| compound | space group | method | C46 [GPa] |
|---|---|---|---|
| monoclinic AlAgGe2O6 | C2/c | r²SCAN | 6.5 |